Computed values

Formula; Space group; Case; Method; Remark; Surface energy [J/m²]
PdAuSn6Sb2; No. 5; (100) surface plane, slab thickness = 5.8 Å; r²SCAN; doubtful: the cells may differ in a second way, such as a distortion that only some of them made, so their differences needn't come from the stated change; 0.36
CsTiO6I; No. 149; (11-20) surface plane, slab thickness = 5.2 Å; vdW-DF2; doubtful: it includes the strain energy of another functional's geometry; 0.48
YPdGe2; No. 63; (001) surface plane, slab thickness = 4.3 Å; SevenNet-l3i5 (machine-learned potential); -; 0.81
Ir2Cu3; No. 166; (10-11) surface plane, slab thickness = 6.9 Å; SOGGA; doubtful: it includes the strain energy of another functional's geometry; 2.60
ordered AlAs0.4Sb0.6; No. 8; (010) surface plane, slab thickness = 8.4 Å; rev-vdW-DF2; doubtful: it includes the strain energy of another functional's geometry; 0.71
MoPt5; No. 65; (010) surface plane, slab thickness = 11.8 Å; GGA-PBEsol; -; 1.97
Sc2S2Se; No. 71; (100) surface plane, slab thickness = 11.1 Å; GAM; doubtful: it includes the strain energy of another functional's geometry; 0.76
PdNiGeSi; No. 31; (100) surface plane, slab thickness = 5.0 Å; GGA-PBEsol; -; 1.48
WV2IrO8; No. 44; (100) surface plane, slab thickness = 9.8 Å; MACE-MPA-0 (machine-learned potential); -; 0.94
KLiZnTe2; No. 119; (100) surface plane, slab thickness = 17.3 Å; GGA-PBEsol; -; 0.40
Zr2Co2Au; No. 127; (100) surface plane, slab thickness = 10.3 Å; SevenNet-l3i5 (machine-learned potential); -; 1.72
ordered Ga0.6Al0.4As; No. 119; (100) surface plane, slab thickness = 8.0 Å; PET-MAD-S 1.6 (machine-learned potential); -; 0.74
InGa4As3Sb2; R3m; (11-20) surface, 8.4 Å film; SG4; doubtful: it includes the strain energy of another functional's geometry; 0.51
V3C2; No. 167; (0001) surface plane, slab thickness = 9.1 Å; PET-OMat-S (machine-learned potential); -; 3.11
CaLa4Te5; No. 139; (001) surface plane, slab thickness = 16.0 Å; HSE; doubtful: it includes the strain energy of another functional's geometry; 0.36
InSn; I41/amd; (110) surface, 8.6 Å film; r²SCAN; -; 0.38